DFT results

[rev-vdW-DF2] bare Ru(0001) surface, band of the rock of CH2 bonded to N and Ru (mixed with the twist of CH2 bonded to N and Ru; one mode per cell) at the reacting site after the step NMe2* → MeN=CH2* + H* (earlier: NMe2 is adsorbed alone), 1.0 nm² surface cell (remark: such values missed their lab check in r2SCAN+rVV10; the product may have lower forms): harmonic wavenumber = 614 cm-1